[r²SCAN] HfCuGa (P-6m2): unscreened plasma energy of free electrons = 2.88 eV, least unscreened plasma energy over polarisations = 2.05 eV, lowest plasmon = 14.27 eV, plasmonic quality −ε1/ε2 at 633 nm = 0.08, sunlight absorbed by an opaque piece = 47 %, daylight through a 10 nm film = 29 %
[r²SCAN] Li3Tl (Fm-3m): unscreened plasma energy of free electrons = 6.74 eV, lowest plasmon = 2.49 eV, width of clear window above plasmon = 0.00 eV, plasmonic quality −ε1/ε2 at 633 nm = 4.3, sunlight absorbed by an opaque piece = 22 %, daylight through a 10 nm film = 74 %
[r2SCAN+rVV10] In3Bi2 (C2/c): unscreened plasma energy of free electrons = 4.17 eV, least unscreened plasma energy over polarisations = 3.44 eV, lowest plasmon = 11.93 eV, plasmonic quality −ε1/ε2 at 633 nm = 0.41, sunlight absorbed by an opaque piece = 31 %, daylight through a 10 nm film = 14 %
[r²SCAN] Sc3InS (Pm-3m): unscreened plasma energy of free electrons = 2.87 eV, lowest plasmon = 8.35 eV, plasmonic quality −ε1/ε2 at 633 nm = 0.02, sunlight absorbed by an opaque piece = 48 %, daylight through a 10 nm film = 21 %, mean interband ε2 from 800 to 2500 nm = 16
[r²SCAN] RhAl6Si2 (P-62m): unscreened plasma energy of free electrons = 5.32 eV, least unscreened plasma energy over polarisations = 4.21 eV, lowest plasmon = 17.75 eV, sunlight absorbed by an opaque piece = 36 %, daylight through a 10 nm film = 8 %, width of hyperbolic range = 0.00 eV
[r²SCAN] V15Rh (Pm-3m): unscreened plasma energy of free electrons = 6.11 eV, lowest plasmon = 10.45 eV, plasmonic quality −ε1/ε2 at 633 nm = 0.02, sunlight absorbed by an opaque piece = 36 %, daylight through a 10 nm film = 19 %, mean interband ε2 from 800 to 2500 nm = 30
[r²SCAN] ZrIr3Al2 (P4/mmm): unscreened plasma energy of free electrons = 5.94 eV, least unscreened plasma energy over polarisations = 5.88 eV, lowest plasmon = 22.79 eV, sunlight absorbed by an opaque piece = 46 %, daylight through a 10 nm film = 24 %, width of hyperbolic range = 0.00 eV
[r²SCAN] Y2MgIr2 (Immm): unscreened plasma energy of free electrons = 3.70 eV, least unscreened plasma energy over polarisations = 3.10 eV, lowest plasmon = 12.21 eV, sunlight absorbed by an opaque piece = 47 %, daylight through a 10 nm film = 32 %, width of hyperbolic range = 0.00 eV
[r²SCAN] ScAs (P6_3/mmc): unscreened plasma energy of free electrons = 1.99 eV, least unscreened plasma energy over polarisations = 1.64 eV, lowest plasmon = 9.81 eV, sunlight absorbed by an opaque piece = 59 %, daylight through a 10 nm film = 35 %, width of hyperbolic range = 0.00 eV
[r²SCAN] Sc2ZrRu5Si2 (P4/mbm): unscreened plasma energy of free electrons = 3.55 eV, least unscreened plasma energy over polarisations = 3.19 eV, lowest plasmon = 20.16 eV, sunlight absorbed by an opaque piece = 50 %, daylight through a 10 nm film = 21 %, width of hyperbolic range = 0.00 eV
[r²SCAN] Ba2Pt4Zn5 (Fmmm): unscreened plasma energy of free electrons = 3.05 eV, least unscreened plasma energy over polarisations = 2.10 eV, lowest plasmon = 20.63 eV, plasmonic quality −ε1/ε2 at 633 nm = 0.19, sunlight absorbed by an opaque piece = 41 %, daylight through a 10 nm film = 31 %
[r²SCAN] BaMnRuAs2 (I-4m2): unscreened plasma energy of free electrons = 3.43 eV, least unscreened plasma energy over polarisations = 2.54 eV, lowest plasmon = 12.83 eV, sunlight absorbed by an opaque piece = 56 %, daylight through a 10 nm film = 38 %, width of hyperbolic range = 0.00 eV
[r²SCAN] NbMo5 (Cmmm): unscreened plasma energy of free electrons = 7.48 eV, least unscreened plasma energy over polarisations = 7.40 eV, lowest plasmon = 11.15 eV, plasmonic quality −ε1/ε2 at 633 nm = 0.05, sunlight absorbed by an opaque piece = 33 %, daylight through a 10 nm film = 14 %
[r²SCAN] ErNiGe2 (Cmcm): unscreened plasma energy of free electrons = 4.70 eV, least unscreened plasma energy over polarisations = 3.63 eV, lowest plasmon = 16.77 eV, sunlight absorbed by an opaque piece = 44 %, daylight through a 10 nm film = 28 %, width of hyperbolic range = 0.00 eV
[r²SCAN] Y4PdSe3 (Cmmm): unscreened plasma energy of free electrons = 2.88 eV, least unscreened plasma energy over polarisations = 2.54 eV, lowest plasmon = 12.53 eV, sunlight absorbed by an opaque piece = 55 %, daylight through a 10 nm film = 52 %, width of hyperbolic range = 0.00 eV
[r²SCAN] Pd3S4 (Fd-3m): unscreened plasma energy of free electrons = 1.92 eV, lowest plasmon = 4.76 eV, width of clear window above plasmon = 0.00 eV, plasmonic quality −ε1/ε2 at 633 nm = 0.31, sunlight absorbed by an opaque piece = 42 %, daylight through a 10 nm film = 28 %
[r²SCAN] Y3Rh3Ga (Cmcm): unscreened plasma energy of free electrons = 3.01 eV, least unscreened plasma energy over polarisations = 2.21 eV, lowest plasmon = 12.46 eV, plasmonic quality −ε1/ε2 at 633 nm = 0.14, sunlight absorbed by an opaque piece = 42 %, daylight through a 10 nm film = 30 %
[r²SCAN] V3RhN (Pm-3m): unscreened plasma energy of free electrons = 3.88 eV, lowest plasmon = 13.11 eV, plasmonic quality −ε1/ε2 at 633 nm = 0.09, sunlight absorbed by an opaque piece = 37 %, daylight through a 10 nm film = 17 %, mean interband ε2 from 800 to 2500 nm = 49
[r²SCAN] Mg2Pt3In (P-3m1): unscreened plasma energy of free electrons = 7.18 eV, lowest plasmon = 15.10 eV, plasmonic quality −ε1/ε2 at 633 nm = 0.78, sunlight absorbed by an opaque piece = 28 %, daylight through a 10 nm film = 36 %, width of hyperbolic range = 0.00 eV
[r²SCAN] NiPt3 (Pmmm): unscreened plasma energy of free electrons = 6.67 eV, least unscreened plasma energy over polarisations = 6.13 eV, plasmonic quality −ε1/ε2 at 633 nm = 0.71, sunlight absorbed by an opaque piece = 25 %, daylight through a 10 nm film = 17 %, width of hyperbolic range = 0.00 eV
[r2SCAN+rVV10] Ba2AuAs3 (Fmmm): unscreened plasma energy of free electrons = 2.43 eV, least unscreened plasma energy over polarisations = 1.44 eV, lowest plasmon = 10.93 eV, sunlight absorbed by an opaque piece = 59 %, daylight through a 10 nm film = 31 %, width of hyperbolic range = 0.00 eV
[r²SCAN] ZrIrPdCu (Pmmm): unscreened plasma energy of free electrons = 2.84 eV, least unscreened plasma energy over polarisations = 2.78 eV, lowest plasmon = 13.67 eV, sunlight absorbed by an opaque piece = 41 %, daylight through a 10 nm film = 8 %, width of hyperbolic range = 0.00 eV
[r²SCAN] Zr2GaSn (P2_1/m): unscreened plasma energy of free electrons = 3.40 eV, least unscreened plasma energy over polarisations = 2.49 eV, lowest plasmon = 15.56 eV, sunlight absorbed by an opaque piece = 50 %, daylight through a 10 nm film = 27 %, width of hyperbolic range = 0.00 eV
[r²SCAN] U2Ga3Al (P63/mmc): unscreened plasma energy of free electrons = 2.36 eV, least unscreened plasma energy over polarisations = 2.27 eV, lowest plasmon = 14.83 eV, sunlight absorbed by an opaque piece = 40 %, daylight through a 10 nm film = 15 %, width of hyperbolic range = 0.00 eV
[r2SCAN+rVV10] Sn4Bi2Sb (R-3m): unscreened plasma energy of free electrons = 6.30 eV, least unscreened plasma energy over polarisations = 5.13 eV, lowest plasmon = 5.03 eV, plasmonic quality −ε1/ε2 at 633 nm = 2.5, sunlight absorbed by an opaque piece = 12 %, daylight through a 10 nm film = 16 %
[r²SCAN] LaAgAl6 (P4/mmm): unscreened plasma energy of free electrons = 3.87 eV, least unscreened plasma energy over polarisations = 3.05 eV, lowest plasmon = 13.10 eV, sunlight absorbed by an opaque piece = 38 %, daylight through a 10 nm film = 16 %, width of hyperbolic range = 0.00 eV
[r²SCAN] La3Ni3Ge (C2/m): unscreened plasma energy of free electrons = 2.40 eV, least unscreened plasma energy over polarisations = 1.79 eV, lowest plasmon = 12.59 eV, plasmonic quality −ε1/ε2 at 633 nm = 0.19, sunlight absorbed by an opaque piece = 40 %, daylight through a 10 nm film = 25 %
[r²SCAN] LiBaPd2Ge2 (P-3m1): unscreened plasma energy of free electrons = 4.54 eV, least unscreened plasma energy over polarisations = 2.72 eV, lowest plasmon = 11.25 eV, plasmonic quality −ε1/ε2 at 633 nm = 0.02, sunlight absorbed by an opaque piece = 43 %, daylight through a 10 nm film = 35 %
[r²SCAN] Zr2GaGe3 (Amm2): unscreened plasma energy of free electrons = 3.89 eV, least unscreened plasma energy over polarisations = 2.91 eV, lowest plasmon = 17.51 eV, sunlight absorbed by an opaque piece = 45 %, daylight through a 10 nm film = 17 %, width of hyperbolic range = 0.00 eV
[r²SCAN] YPd7Zn5 (Imm2): unscreened plasma energy of free electrons = 4.08 eV, least unscreened plasma energy over polarisations = 3.99 eV, plasmonic quality −ε1/ε2 at 633 nm = 0.29, sunlight absorbed by an opaque piece = 35 %, daylight through a 10 nm film = 26 %, width of hyperbolic range = 0.00 eV
[r²SCAN] Pd4PtAu4 (I4/mmm): unscreened plasma energy of free electrons = 5.93 eV, least unscreened plasma energy over polarisations = 5.78 eV, plasmonic quality −ε1/ε2 at 633 nm = 0.65, sunlight absorbed by an opaque piece = 31 %, daylight through a 10 nm film = 28 %, width of hyperbolic range = 0.00 eV
[r²SCAN] AlW4S8 (F-43m): unscreened plasma energy of free electrons = 1.04 eV, sunlight absorbed by an opaque piece = 69 %, daylight through a 10 nm film = 47 %, mean interband ε2 from 800 to 2500 nm = 1.1